Crystal	Space group	Case	Theory	Lowest zone-center optical phonon frequency (negative if imaginary) [cm-1]
Pd3In	Pm-3m	+0.8% uniaxial strain along [110]	hybrid DFT (HSE06)	113.8